Simulation summary

Pbcn HfO<sub>2</sub> (101) slab in vacuum (5 cation layers), indices in the a, b, c = 4.9, 5.7, 5.2 Å setting, adsorbate-free
functional: HSE06 on r2SCAN+rVV10 geometries
remark: not checked against measurements
surface energy (mean of both faces): 1.67 J/m2
energy relative to the bulk monoclinic (P21/c) phase: 917.6 meV per cation
energy of the crystal that it was cut from relative to the bulk monoclinic (P21/c) phase: 65.5 meV per cation
magnitude of the difference between its faces' vacuum levels: 0.00 eV

freestanding (001)-oriented ZrO<sub>2</sub> thin film 6 cation layers thick, cut from the ferroelectric orthorhombic Pca2_1 phase, in-plane lattice biaxially strained by -3%, c is the polar axis, negative face decorated with H⁺ and positive face with OH⁻, each at 1 per 25 Å²
functional: LDA on r2SCAN+rVV10 geometries
remark: not checked against measurements
surface energy (mean of both faces, relative to the equally strained crystal and free H2O at 0 K): 1.26 J/m2
energy relative to the bulk monoclinic (P21/c) phase without strain and free H2O at 0 K: 404.5 meV per cation
energy of the equally strained crystal that it was cut from relative to the bulk monoclinic (P21/c) phase without strain: 74.6 meV per cation